tetragonal BiGaNi2Zr2 (I-42d, #122) / HSE06 + SOC / undoped conductivity over relaxation time (a, 300 K) 3.1e-05 ×10¹⁸ per Ω m s / undoped conductivity over relaxation time (a, 600 K) 0.034 ×10¹⁸ per Ω m s / undoped conductivity over relaxation time (a, 900 K) 0.46 ×10¹⁸ per Ω m s / undoped conductivity over relaxation time (c, 300 K) 1.8e-05 ×10¹⁸ per Ω m s / undoped conductivity over relaxation time (c, 600 K) 0.026 ×10¹⁸ per Ω m s / undoped conductivity over relaxation time (c, 900 K) 0.37 ×10¹⁸ per Ω m s
monoclinic Sn5CaSe6 (C2/m, #12) / HSE06 + SOC / undoped conductivity over relaxation time (best conducting, 300 K) 0.0011 ×10¹⁸ per Ω m s / undoped conductivity over relaxation time (best conducting, 600 K) 0.12 ×10¹⁸ per Ω m s / undoped conductivity over relaxation time (best conducting, 900 K) 0.87 ×10¹⁸ per Ω m s / undoped conductivity over relaxation time (second, 300 K) 0.00090 ×10¹⁸ per Ω m s / undoped conductivity over relaxation time (second, 600 K) 0.099 ×10¹⁸ per Ω m s / undoped conductivity over relaxation time (second, 900 K) 0.73 ×10¹⁸ per Ω m s